Calculated properties

Calculations on Mg3Ni5O8 [R-3m] with DFT-r2SCAN (remark: not the ground state) yield a unit cell dimension a of 5.937 Å and a length of lattice vector c of 14.42 Å.
With DFT-HSE06, we obtain for a substitutional In impurity at the Sc site (In_Sc) in scheelite-type ScVO4 (1 of 4 replaced) a unit cell dimension a of 4.847 Å, a length of lattice vector c of 10.75 Å, an average distance from the impurity site to the 8 nearest atoms of 2.271 Å and a volume change per atom of 1.341 %.
With DFT-HSE06, we obtain for monoclinic Cu2ZnSiSSe3 [#8] a unit cell dimension a of 7.700 Å, a b of 7.766 Å, a length of lattice vector c of 6.709 Å, a crystal density of 4.924 g/cc, an average nearest-neighbor distance of 2.273 Å and a β angle of the conventional unit cell of 124.6 degrees.
Calculations on tetragonal NpCo2Si2 [#139] with DFT-PBEsol (remark: not the ground state) yield a unit cell dimension a of 3.805 Å and a length of lattice vector c of 9.722 Å. As measured, it has a = 3.877, c = 9.732 Å (ThCr2Si2 type).